{"compound": "Ni2AuAl", "space_group": "P4/mmm, no. 123", "system": "with the lattice vectors of Ni2AuGa", "method": "r2SCAN", "remark": "doubtful: the average over energy may be far from the value at the Fermi level itself, and can even change the other way", "density of states within about 0.2 eV of the Fermi level [states/eV per atom]": 0.370}
{"compound": "cesium hexafluoroaurate", "space_group": "R-3m, no. 166", "system": "+0.5% (0001) biaxial strain", "method": "PBEsol", "volume [Å³ per atom]": 18.9}
{"compound": "LuCuOTe", "space_group": "P4/nmm, no. 129", "method": "HISS", "bulk modulus [GPa]": 84}
{"compound": "SrMg2SnSi", "space_group": "I4mm, no. 107", "method": "HSE06", "remark": "without LO-TO splitting", "top optical phonon [cm⁻¹]": 319}
{"compound": "NaAsTi2O6", "space_group": "C2/m, no. 12", "method": "PBEsol", "remark": "without LO-TO splitting", "top optical phonon [cm⁻¹]": 805}
{"compound": "La2BiO2", "space_group": "I4/mmm, no. 139", "system": "shear strain of +3.38% between the [001] and [100] directions", "method": "HSE12s", "remark": "without LO-TO splitting", "top optical phonon [cm⁻¹]": 448}
{"compound": "W4SSe7", "space_group": "P3m1, no. 156", "method": "rVV10", "density of states within about 0.4 eV of the Fermi level [states/eV per atom]": 0.481}
{"compound": "MoCo4", "space_group": "I4/m, no. 87", "method": "LDA", "density of states within about 0.2 eV of the Fermi level [states/eV per atom]": 1.467, "spin polarisation near the Fermi level [%]": -15.85, "largest spin moment on one atom [μB]": 0.837}
{"compound": "Zr2Ta5NbO12", "space_group": "P1, no. 1", "method": "AM05", "remark": "doubtful: it includes the strain energy of another functional's geometry", "energy of mixing from ZrNb3O6 and ZrTa3O6 in the R-3 structure [meV/atom]": -1.938}
{"compound": "PdCuZnAl", "space_group": "F-43m, no. 216", "method": "LDA", "density of states within about 0.2 eV of the Fermi level [states/eV per atom]": 0.267, "mean Fermi velocity [10⁵ m/s]": 11.79}
{"compound": "PdInO2", "space_group": "R-3m, no. 166", "method": "r2SCAN", "volume [Å³ per atom]": 14.0}
{"compound": "Ca4Au4BiSb3", "space_group": "P-43m, no. 215", "method": "HSE06", "remark": "without LO-TO splitting", "top optical phonon [cm⁻¹]": 203}
{"compound": "Ba2NF", "space_group": "R-3m, no. 166", "system": "+0.8% (0001) biaxial strain", "method": "BLYP", "energy relative to the unstrained cell [meV/atom]": 1.018, "mean in-plane stress, positive in tension [GPa]": 0.823}
{"compound": "Mg2Zr3TiO10", "space_group": "Cm, no. 8", "method": "r2SCAN", "remark": "doubtful", "mean electron mass [electron masses]": 5.12}
{"compound": "LiAgAl2S4", "space_group": "I-4, no. 82", "method": "vdW-DF-cx", "hole mass (harmonic mean over directions) [m_e]": 1.506}
{"compound": "YAgAs", "space_group": "P63/mmc, no. 194", "method": "r2SCAN+rVV10", "energy of formation [eV per atom]": -0.78}